DFT results

formula  space group  case  functional  remark  result
tetragonal HfAg  P4/nmm  -  r2SCAN  -  lattice constant a 3.421 Å; lattice constant c 6.602 Å; density 12.31 g/cm³; mean distance to the nearest neighbour 2.880 Å; shortest distance between two atoms 2.853 Å
hexagonal Sc4InGeC2  P-6m2  -  MACE-MPA-0 (machine-learned potential)  -  bulk modulus 83 GPa
monoclinic TiSnS4(001) slab  P21/c  9.1 Å thick film  HSE06  -  computed smallest direct gap 1.037 eV
rhombohedral Sr4Zn3HgO8  R-3m  -  LDA  doubtful: it includes the strain energy of another functional's geometry  energy of mixing from SrZnO2 and SrHgO2 in the R-3m structure 6.206 meV/atom
tetragonal Zr4AgZn(110) slab  P4/mmm  9.2 Å thick film  BEEF-vdW  doubtful: it includes the strain energy of another functional's geometry  surface energy 1.7 J/m²
hexagonal CsLuTe2(11-20) slab  P63/mmc  11.0 Å thick film  r2SCAN  -  electron affinity 2.4 eV
monoclinic Rh5PtAl6  C2/m  Pb_Al defect (next to 6 Al, 2 Pt and 6 Rh), substituted fraction x = 1/18  r²SCAN+SOC  -  density of states within about 0.4 eV of the Fermi level 0.282 states/eV per atom
monoclinic Ta2VO6  Cm  -  HSE06  -  largest spin moment on one atom 2.513 μB
monoclinic PtCu5  C2/m  -  LDA  -  density of states within about 0.4 eV of the Fermi level 0.346 states/eV per atom
rhombohedral Ti3AlC  R-3m  Br_C defect, substituted fraction x = 1/7  HSE06  -  density of states within about 0.4 eV of the Fermi level 0.537 states/eV per atom
Pt4SnGe3Se4  P1  -  HSE06  -  density 10.49 g/cm³; mean distance to the nearest neighbour 2.494 Å; lattice constant a 6.065 Å; lattice constant b 6.094 Å; lattice constant c 6.138 Å; mean distance from Sn to its 4 nearest neighbours 2.582 Å
cubic TaRhCo4  F-43m  Ni_Co defect, substituted fraction x = 1/16  r2SCAN  -  density of states within about 0.4 eV of the Fermi level 0.991 states/eV per atom; spin polarisation near the Fermi level -56.76 %; largest spin moment on one atom 1.869 μB